| compound | symmetry | system | method | workfunction [eV] |
|---|---|---|---|---|
| tetragonal NbVB | I4/mmm | (001)-oriented surface, film 13.0 angstroms in thickness | rVV10+SOC | 4.06 |
| Sr4In2Ga | - | (10-11)-oriented film, ~14 Å thick, indexed on the ordered crystal's axes | BEEF-vdW | 3.04 |
| cubic Cs2TaBr6 | Fm-3m | (110)-oriented surface, film 15.1 angstroms in thickness | r²SCAN | 3.78 |
| rhombohedral niobium disulfide (NbS2) | R3m | freestanding sheet, 4L | GGA-PBEsol | 5.36 |
| Ir8Rh | I4/mmm | (100) surface, 12.2 Å film | HISS | 4.67 |
| monoclinic In6GaSn2 | C2/m | (100)-oriented surface, film 18.6 angstroms in thickness | optB88-vdW | 4.25 |
| Fr2BiF6 | P-3m1 | (10-10) surface, 11.4 Å film | r2SCAN-L | 4.91 |
| trigonal Ni6Cu3Sn2Sb | P-3m1 | (10-10)-oriented surface, film 7.2 angstroms in thickness | r2SCAN+rVV10 | 4.72 |